{"formula": "Ti2Si5C7", "sg": "R3m", "case": "-2.25% biaxial strain in the (0001) plane, other dimensions held", "xc": "r2SCAN meta-GGA", "reciprocal of the direction-averaged inverse hole effective mass [mₑ]": 0.850, "energy relative to the unstrained structure [meV atom⁻¹]": 19.66, "mean in-plane normal stress in the tension-positive convention [GPa]": -13.07}
{"formula": "LaYAl2O6", "sg": "Imm2, orthorhombic", "xc": "r2SCAN meta-GGA", "average volume per atom [A^3/atom]": 10.5}
{"formula": "AgBC4N4", "sg": "P-43m, cubic", "xc": "HSE06 hybrid DFT", "remark": "doubtful", "reciprocal of the direction-averaged inverse hole effective mass [mₑ]": 5.070}
{"formula": "NbAlMo6", "sg": "P4/mmm, tetragonal", "xc": "r2SCAN meta-GGA", "average volume per atom [A^3/atom]": 15.8}
{"formula": "MnSn4", "sg": "Fmmm, orthorhombic", "xc": "MACE-MPA-0 (machine-learned potential)", "average volume per atom [A^3/atom]": 25.3}
{"formula": "SbO2", "sg": "I41/amd", "xc": "mTASK", "average DOS within approximately ±0.2 eV of the Fermi level [states/eV per atom]": 0.214}
{"formula": "Ir3Ni2Cu", "sg": "P3m1, trigonal", "xc": "LDA (VWN)", "average DOS within approximately ±0.2 eV of the Fermi level [states/eV per atom]": 1.319}
{"formula": "Ti2ZnGa3", "sg": "Cmmm, orthorhombic", "case": "-1.5% uniaxial strain along [100], other dimensions held", "xc": "HISS", "calculated electronic band gap [eV]": 0.00}
{"formula": "Mn2Co4AlSi", "sg": "R-3m, rhombohedral", "xc": "r2SCAN meta-GGA", "formation enthalpy [eV atom⁻¹]": -0.46}
{"formula": "Mn2Ta2CSi2", "sg": "I4/mmm, tetragonal", "xc": "HSEsol", "remark": "doubtful; without LO-TO splitting", "top zone-centre optical mode [cm⁻¹]": 817}
{"formula": "Sn4Se3SC4N4F4", "sg": "Pm, monoclinic", "case": "+1.5% biaxial strain in the (001) plane", "xc": "rev-vdW-DF2", "average volume per atom [A^3/atom]": 20.7}
{"formula": "Ag2ZnSiSe2Te2", "sg": "C2, monoclinic", "case": "+2% uniaxial strain along [100], other dimensions held", "xc": "PET-MAD-S 1.6 (machine-learned potential)", "energy relative to the unstrained structure [meV atom⁻¹]": 2.396, "uniaxial stress (+ tensile, − compressive) [GPa]": 1.417}